Calculated properties

LiFeHf2O6 in R3 by r2SCAN -> largest atomic spin magnetic moment 4.069 μB
VInSbF6 in P3, +1% isotropic strain within the (0001) plane by SCAN+rVV10 -> largest atomic spin magnetic moment 2.655 μB
Tl2MnSnS4 in I-42m by CAM-B3LYP (remark: doubtful: the result may have an error that comes from the set-up or the analysis) -> largest atomic spin magnetic moment 4.512 μB
manganese hexafluorotitanate in P-1 by MS1 -> largest atomic spin magnetic moment 4.592 μB
europium dicarbide in I4/mmm, +1% isotropic strain within the (001) plane by r2SCAN -> largest atomic spin magnetic moment 6.644 μB, E_strain 1.449 meV/atom, ⟨σ_∥⟩ (tension positive) 1.385 GPa
Sr2CoZnO2Se2 in P3m1, -1.5% [11-20] uniaxial strain by r2SCAN (remark: not the ground state) -> largest atomic spin magnetic moment 2.336 μB, E_strain 1.229 meV/atom, longitudinal stress in uniaxial tension (+) or compression (−) -1.288 GPa
CoC2N2SeS in Cm by rVV10 -> largest atomic spin magnetic moment 0.778 μB
VS2 in P63mc by HSE06+D3(BJ) -> largest atomic spin magnetic moment 1.140 μB